GFN1-xTB (tight binding) predicts that ordered Sn0.125Ge0.875 [P-4m2] has a lowest zone-center optical phonon frequency (negative if imaginary) of 38.91 1/cm. GGA-PBEsol predicts that ordered Sn0.25Ge0.75 [R-3m] (uniaxial strain ∥ [11-20]: +3%) has a lowest zone-center optical phonon frequency (negative if imaginary) of 36.08 1/cm. GGA-PBEsol gives TiRuFeGe [F-43m] (-1.5% uniaxial strain along [001]) a lowest zone-center optical phonon frequency (negative if imaginary) of 226.3 1/cm. r²SCAN predicts that NaTlCdTe2 [C2/m] has a lowest zone-center optical phonon frequency (negative if imaginary) of 24.65 1/cm. r²SCAN predicts that CdSeO4 [Pmn21] has a lowest zone-center optical phonon frequency (negative if imaginary) of 65.29 1/cm, a mean κ_lat (T = 300 K) of 1.782 W/m·K and an isotopically pure lattice thermal conductivity κ_pure at 300 K, averaged over x, y and z of 1.788 W/m·K. r²SCAN predicts that AgInGeSe4 [I-4] (uniaxial strain ∥ [001]: +0.5%) has a lowest zone-center optical phonon frequency (negative if imaginary) of 45.93 1/cm. r2SCAN+D3(BJ) gives PdS2Cl6 [P-1] (under 2 GPa pressure) (remark: doubtful: it relaxed to a cell whose proportions differ from the given one's by over 8%) a lowest zone-center optical phonon frequency (negative if imaginary) of 62.08 1/cm. GGA-PBEsol gives MnFe2Co3 [P4/mmm] ((110) plane strained biaxially by +1.2%) a lowest zone-center optical phonon frequency (negative if imaginary) of 146.0 1/cm.